Formula  Case  Functional  Remark  Stable charge with the Fermi level at the VBM of diamond [e]  Stable charge with the Fermi level at the CBM of diamond [e]
C_3≡C• near the diamond(111) interface with SiO2  0.9 Å into the diamond from interface 1  DFT-r2SCAN  one site in one model; shallow levels aren't counted  0.00  -1